DFT results

At the r²SCAN level, an O atom (bonded to 1 In, 2 Ga and 1 Zn; to 1 In, 1 Ga and 2 Zn without the defect; 3.99 Å from the defect) at an O vacancy (charge +2; the missing O was bonded to 1 In and 2 Zn; nearest metals Zn at 2.0 Å, In at 2.2 Å, Zn at 2.4 Å, Ga at 2.7 Å and Ga at 2.7 Å) in InGaZnO₄ in the amorphous state (remark: not checked against measurements; a learned potential made the glass; without the cell's charged background, about 0.2 eV higher per unit of positive charge; with the core hole its sign may differ) shows an initial-state O 1s core-level shift (CLS) from the mean O binding energy in the defect-free film of -0.17 eV and a change in the atom's initial-state O 1s binding energy on introducing the defect of 0.06 eV.